First-principles data

Formula, System, Theory, Remark, Result
clean Ru(0001), "reaction Hf(OtBu)4 → C16H35HfO4* + H* (by C-H scission; Hf(OtBu)4 = tetrakis(tert-butoxo)hafnium) at a full inhibitor layer of (dimethylamino)trimethylsilane (bound by SiMe3(NMe2) → SiC5H14N* + ½ H2; 1.9 per nm²), slab cell with a surface area of 1.57 nm²", rev-vdW-DF2//r2SCAN+rVV10, "not checked against measurements; the inhibitors move aside, over an unknown barrier", reaction energy (from the separated reactants to the adsorbed products) -0.07 eV
"H-transfer step from adsorbed Mo(CH2CHCHCH2) to the Mo(110) surface, Mo(CH2CHCHCH2)* → Mo(CH2CHCCH2)* + H*", -, rev-vdW-DF2, this method puts whole depositions too far uphill; a bond is so stretched that an adsorbate may be little more than its pieces, reaction energy (each species adsorbed separately) -0.16 eV